{"formula": "W14TaMo", "sg": "I-42m", "xc": "LAK", "remark": "doubtful: it includes the strain energy of another functional's geometry", "E_mix (ref. W7Mo and W7Ta, both P-4m2) [meV/atom]": -6.611}